Calculated properties

We ran PBEsol on Ti$_{2}$MnOs (space group Fm-3m, No. 225) (remark: doubtful) and found that its spin polarization around the Fermi energy is -38.86 % and its maximum local spin moment is 0.823 μ_B.

We ran PET-OMat-S (machine-learned potential) on Tl$_{2}$VCS (space group P-6m2, No. 187) and found that its elastic constant C$_{44}$ is 15.61 GPa, its Poisson's ratio ν$_{H}$ in the Hill approximation is 0.321, its longitudinal wave speed c$_{L}$ in a polycrystal is 3.406 km/s, its transverse sound velocity v$_{t}$ of the polycrystalline aggregate is 1.749 km/s and its Debye temperature from elastic constants is 213.4 K.

When wolframite-type ScTaO$_{4}$ is calculated with MACE-MPA-0 (machine-learned potential), the mean atomic volume is 12.0 Å³ per atom.

We ran r2SCAN on Ni2Pd2Pt2Si3 (space group Amm2) and found that its DOS within ~0.4 eV of E$_{F}$ is 0.226 states/eV per atom and its energy relative to the composition-weighted average of Pd$_{4}$Pt$_{2}$Si$_{3}$ and Ni$_{4}$Pt$_{2}$Si$_{3}$ in their Amm2 forms is 52.22 meV per atom.